Computed values

## SrFeGa4 (Pmma)
r2SCAN results
E_form: -0.3 eV/atom

## monoclinic Pd6Mg5Sc (P2/m, monoclinic)
r2SCAN results
E_form: -0.8 eV/atom

## tetragonal ZnFeTi4 (P4/mmm, tetragonal)
r2SCAN results
E_form: -0.1 eV/atom

## hexagonal AgCaSb (P-62m, hexagonal)
r2SCAN results
E_form: -0.8 eV/atom

## orthorhombic Sc2Te3 (Fdd2, orthorhombic)
r²SCAN+rVV10 results
E_form: -1.3 eV/atom

## Mg3As2 (R-3c)
r2SCAN results
E_form: -0.7 eV/atom
lab value: Mg3As2 (phase not stated): formation enthalpy -0.77 eV/atom (298 K)

## tetragonal NiZr3 (P4/mmm, tetragonal)
r2SCAN results
E_form: -0.2 eV/atom

## orthorhombic SnGa3Sr2 (Fmmm, orthorhombic)
r2SCAN results
E_form: -0.6 eV/atom

## triclinic Na2Cd3P4O14 (P-1, triclinic)
r2SCAN results
E_form: -2.2 eV/atom

## Hf3Ga5 (Cmcm)
r2SCAN results
E_form: -0.5 eV/atom

## triclinic C8H11N3O4Zn (P-1, triclinic)
r²SCAN+rVV10 results
E_form: -0.5 eV/atom

## monoclinic In5Cu2Mg4 (P2/m, monoclinic)
r2SCAN results
E_form: -0.1 eV/atom

## C15H16N2O2 (P21)
r²SCAN+rVV10 results
E_form: -0.1 eV/atom

## hexagonal PdMg3 (P63cm, hexagonal)
r2SCAN results
E_form: -0.4 eV/atom

## Y2Sc3Sb2 (C2/m)
r²SCAN+rVV10 results
E_form: -0.8 eV/atom

## FeAl2SnO6 (P1)
r²SCAN+U results
E_form: -2.5 eV/atom